Computed values

Calculations on Al6Ir4NbTa (I4/mmm) with HISS yield a density of states within about 0.4 eV of the Fermi level of 0.160 states/eV per atom.
With HSE06, we obtain for GaZn2V (C2/m) a density of states within about 0.4 eV of the Fermi level of 0.238 states/eV per atom.
With GGA-PBEsol, we obtain for GaInW2O8 (Imm2) (at 3 gigapascals) a density of states within about 0.4 eV of the Fermi level of 0.440 states/eV per atom.
Calculations on Ba2Ag2SO3 (Fmmm) with GGA-PBEsol yield a density of states within about 0.4 eV of the Fermi level of 0.357 states/eV per atom, a shear modulus (Hill average) of 34.16 GPa, a Young's modulus (Hill average) of 89.46 GPa, a highest zone-centre vibration of the computed cell of 543.9 cm⁻¹, a Poisson's ratio (Hill average) of 0.309 and a longitudinal speed of sound in a polycrystal of 4.425 km/s.
With LAK, we obtain for NbTaC (Cm) a density of states within about 0.4 eV of the Fermi level of 0.372 states/eV per atom.
Calculations on Al6N4PAs (P3m1) (on the lattice of Ga6N4PAs) with r²SCAN+D4 yield a density of states within about 0.4 eV of the Fermi level of 0.062 states/eV per atom.
Calculations on CaAuSb (Amm2) with r²SCAN+SOC yield a density of states within about 0.4 eV of the Fermi level of 0.268 states/eV per atom.
With vdW-DF-cx, we obtain for GaZn2Rh6Hf3 (Immm) a density of states within about 0.4 eV of the Fermi level of 0.470 states/eV per atom.
Calculations on L12 Pd3Fe with TASK yield a density of states within about 0.4 eV of the Fermi level of 0.629 states/eV per atom, a spin polarisation near the Fermi level of -43.02 % and a largest spin moment on one atom of 3.661 μB. As measured, it has an ordered moment of 2.73 μB (AuCu3 type, for Fe, literature value, atomic order possibly incomplete).
Calculations on AlW (P4/nmm) with AM05 yield a density of states within about 0.4 eV of the Fermi level of 0.493 states/eV per atom, a Drude plasma energy (mean over directions) of 4.548 eV, a Drude plasma energy (in the basal plane) of 5.074 eV, a Drude plasma energy (along c) of 3.251 eV, a resistivity times mean free path, ρλ (mean over directions) of 13.57 10⁻¹⁶ Ω m² and a resistivity times mean free path, ρλ (in the basal plane) of 10.98 10⁻¹⁶ Ω m².
With LDA (VWN), we obtain for InAu4Pd (P-1) a density of states within about 0.4 eV of the Fermi level of 0.335 states/eV per atom.
Calculations on Ti2BiSb3 (Fmm2) with r²SCAN+rVV10 yield a density of states within about 0.4 eV of the Fermi level of 0.398 states/eV per atom.
With vdW-DF-cx, we obtain for NiCoFe3 (Cmcm) a density of states within about 0.4 eV of the Fermi level of 1.159 states/eV per atom, a spin polarisation near the Fermi level of -33.49 % and a largest spin moment on one atom of 2.529 μB.
Calculations on VTiZr4N6 (P3m1) with r²SCAN-L yield a density of states within about 0.4 eV of the Fermi level of 0.470 states/eV per atom.
Calculations on Mo2PdIr5 (Amm2) with GGA-PBEsol yield a density of states within about 0.4 eV of the Fermi level of 0.735 states/eV per atom, a shear modulus (Hill average) of 172.7 GPa, a Young's modulus (Hill average) of 444.6 GPa, a highest zone-centre vibration of the computed cell of 227.9 cm⁻¹, an energy of mixing from MoIr3 and MoPd3 in the P63/mmc structure of 41.50 meV/atom and a Poisson's ratio (Hill average) of 0.288.
With r²SCAN, we obtain for In2PtPd (Immm) a density of states within about 0.4 eV of the Fermi level of 0.321 states/eV per atom.
With r²SCAN+rVV10, we obtain for Ga6PtNiCo4 (I4/mmm) a density of states within about 0.4 eV of the Fermi level of 0.375 states/eV per atom.
With HSE06+D3(BJ), we obtain for ZrPtSe2Te2 (Pm) a density of states within about 0.4 eV of the Fermi level of 0.102 states/eV per atom.
With r²SCAN, we obtain for GaInSbAs (P4/nmm) (remark: doubtful) a density of states within about 0.4 eV of the Fermi level of 0.349 states/eV per atom.
With HSE06, we obtain for GaMn2Si (Cmmm) a density of states within about 0.4 eV of the Fermi level of 0.457 states/eV per atom, a spin polarisation near the Fermi level of -37.96 % and a largest spin moment on one atom of 4.170 μB.
Calculations on HfBaSb2 (C2/m) with LDA yield a density of states within about 0.4 eV of the Fermi level of 0.285 states/eV per atom.
With r²SCAN, we obtain for Al2ZrSr3O9 (P-3m1) a density of states within about 0.4 eV of the Fermi level of 0.540 states/eV per atom.
With HSE06, we obtain for Ni2Pt2GeSi (P4mm) a density of states within about 0.4 eV of the Fermi level of 0.099 states/eV per atom.
Calculations on W3S8O (Cmmm) with r²SCAN+SOC yield a density of states within about 0.4 eV of the Fermi level of 0.480 states/eV per atom.
With r²SCAN, we obtain for GaAl3YSr (R3m) a density of states within about 0.4 eV of the Fermi level of 0.482 states/eV per atom, a highest zone-centre vibration of the computed cell of 338.0 cm⁻¹ and an energy of mixing from SrYAl4 and SrYGa4 in the F-43m structure of -7.531 meV/atom.
With r²SCAN, we obtain for CoCN2 (R-3m) (remark: doubtful: a missing or small moment may come from starting with too little spin, or none) a density of states within about 0.4 eV of the Fermi level of 0.403 states/eV per atom and a highest zone-centre vibration of the computed cell of 1977 cm⁻¹.
Calculations on Ga3NPAs (Cm) with LDA yield a density of states within about 0.4 eV of the Fermi level of 0.033 states/eV per atom.
Calculations on HfPdPtAu (F222) with vdW-DF2 yield a density of states within about 0.4 eV of the Fermi level of 0.362 states/eV per atom and an energy of mixing from HfPd2Au and HfPt2Au in the I4/mmm structure of -11.02 meV/atom.
With HSE06, we obtain for Mo2V3 (Fmmm) a density of states within about 0.4 eV of the Fermi level of 0.841 states/eV per atom and a highest zone-centre vibration of the computed cell of 308.2 cm⁻¹.
With r²SCAN, we obtain for Y10ZnIn (I4/mmm) a density of states within about 0.4 eV of the Fermi level of 1.344 states/eV per atom, a highest zone-centre vibration of the computed cell of 164.5 cm⁻¹ and an energy of mixing from Y5Zn and Y5In in the P4/mmm structure of 9.297 meV/atom.
With GGA-PBEsol, we obtain for V6CN5 (Amm2) a density of states within about 0.4 eV of the Fermi level of 0.201 states/eV per atom, a shear modulus (Hill average) of 177.8 GPa, a Young's modulus (Hill average) of 446.7 GPa, a Poisson's ratio (Hill average) of 0.256, a longitudinal speed of sound in a polycrystal of 9.592 km/s and a transverse speed of sound in a polycrystal of 5.495 km/s.
With HSE12s, we obtain for Al2NbTi (Pmn21) a density of states within about 0.4 eV of the Fermi level of 0.481 states/eV per atom, a shear modulus (Hill average) of 85.50 GPa, a Young's modulus (Hill average) of 214.2 GPa, a highest zone-centre vibration of the computed cell of 378.7 cm⁻¹, an energy of mixing from TiAl and NbAl in the Pnma structure of -13.35 meV/atom and a Poisson's ratio (Hill average) of 0.253.